With ωB97M-V/SMD//B3LYP-D4, we obtain for the second transition state in the aqueous cleavage of the Si-Cl bond of Si(SiH3)3-Cl (a cluster model of silicon after a halogen's etch) by water (2 further explicit waters, in pure water, associative path; at this point: Si-Cl breaks and H transfer) a Wiberg bond index of the Si–Cl bond to the leaving group of 0.23, a central Si atomic charge (IAO) of 0.39 e and a leaving Cl atom charge (IAO) of -0.71 e.
Calculations on the intermediate in the aqueous cleavage of the Si-Cl bond of Si(SiH3)3-Cl (a cluster model of silicon after a halogen's etch) by acid hydrolysis with H3O⁺ (4 further explicit waters, etchant at 1 mol/L, associative path; at this point: adduct) with ωB97M-V/SMD//B3LYP-D4 yield a Wiberg bond index of the Si–Cl bond to the leaving group of 0.44, a central Si atomic charge (IAO) of 0.30 e, a leaving Cl atom charge (IAO) of -0.59 e and a Si-O WBO (newly formed bond) of 0.34.